Calculated properties

PET-OMAD-S (machine-learned potential) run on ScTi2PtN (space group I4/mcm), neutral missing titanium atom (v_Ti), supercell size: 30 atoms, reference: pure elements finished: defect formation energy = 3.3 eV
PET-OMat-S (machine-learned potential) run on Ni3Au2CuSn6 (space group P-3m1), neutral missing gold atom (v_Au), supercell size: 36 atoms, reference: pure elements finished: defect formation energy = 1.1 eV
HSE06 run on La8Bi3Te4Se (space group R-3m), tellurium-site sulfur (S_Te) (site 2 of 2), site fraction 1/8 finished: density of states within about 0.4 eV of the Fermi level = 0.409 states/eV per atom
HSE06 run on MgPt2Al (space group I4/mmm), (100) surface, 6.1 Å film (remark: doubtful: it includes the strain energy of another functional's geometry) finished: surface energy = 1.6 J/m2
r2SCAN run on Rb2TeO4 (space group I4/mmm), N substituting for O (next to 2 Te), 1 in 20 finished: substitution energy = 4.6 eV
PBEsol run on CoCuInBi (space group Pmc21), (010) surface, 16.4 Å film finished: mean distance to the nearest neighbour = 2.581 Å, distance between the film's outermost nuclei = 15.21 Å, shortest distance between two atoms = 2.469 Å
PBEsol run on vacancy-ordered double perovskite K2TiCl6 (space group Fm-3m), neutral missing chlorine atom (v_Cl), 36-atom supercell finished: net spin moment of the cell = 1 μB, largest spin moment on one atom = 0.245 μB
rVV10 run on W2Ti2Mo4Se15S (space group P1) finished: density of states within about 0.4 eV of the Fermi level = 0.405 states/eV per atom
PBEsol run on SrMgAu2Zn (space group C2) finished: volume = 22 Å³/atom
HSE06@PBE run on LaSO (space group Cmce), (110) surface, 8.0 Å film finished: electron affinity = 1.4 eV
PBEsol+SOC run on PuSb2(110) surface (space group Cmce), film 4.3 angstroms in thickness finished: work function = 4.1 eV
MS0 run on Ag2AuVS4 (space group I-42m) finished: density of states within about 0.4 eV of the Fermi level = 0.219 states/eV per atom